Computed values

Task: estimate the HSE06 result for a (010)-oriented Sc₂RuGeSi surface (space group C2/m) (film thickness 4.0 Å).
Answer: density of electronic states g(E) within roughly 0.2 eV on either side of the Fermi level 0.517 states/eV per atom